First-principles data

tetragonal VMoFe₂ (110) surface [#123], 5.8 Å film by PBEsol+DMFT → theoretical band gap 0.00 eV
monoclinic In₃GaAl₃P₇ [#8], neutral phosphorus vacancy (site 1 of 7), 42-atom cell by r²SCAN (remark: doubtful) → net spin magnetization integrated over the cell 1 Bohr magnetons
rhombohedral Ba₃Au₄ [#148] by r²SCAN → lattice constant a 15.03 angstrom, lattice constant c 6.594 angstrom
tetragonal Ti₃RuPd₄ (110) surface [#123], 9.0 Å film by BEEF-vdW → work function Φ 4.60 eV
trigonal MgPb₂Se₃ [#164], sulfur on the selenium site (site 3 of 4), 1 in 18 by B3PW91 → theoretical largest gap near E_F 1.089 eV, theoretical E_gap (HOMO-LUMO) 1.089 eV
Sc4Ag2CuAl [R-3m], (11-20) surface, 4.7 Å film by HISS → theoretical band gap 0.00 eV
monoclinic Be₂Si₂P₃As [#5] by DD-RSH-CAM → theoretical largest gap near E_F 1.803 eV, theoretical E_gap (HOMO-LUMO) 1.803 eV
AgCl, (001) film, about 8 Å thick, with Na for the outermost Ag by HSE → electron affinity (EA) 2.15 eV
orthorhombic HfTi₄Mo₃Si₈ [#25], arsenic on the silicon site (site 2 of 4), 1 in 16 by MS-B86bl → DOS within ~0.4 eV of E_F 0.560 states/eV per atom
Mg2Sn2P3As [C2], Si substituting for P (site 1 of 2), 1 in 12 by rVV10 → net spin magnetization integrated over the cell 1 Bohr magnetons, largest on-site spin moment 0.187 Bohr magnetons
PdTe [R3m], (11-20) surface, 16.6 Å film by HSE → theoretical band gap 0.00 eV [experiment: bulk PdTe (NiAs type, P63/mmc): band gap = 0 eV (a metal, no gap)]
monoclinic Mg₂Cd₂Se₃Te [#5] by DFT-LDA → theoretical largest gap near E_F 1.227 eV, theoretical E_gap (HOMO-LUMO) 1.227 eV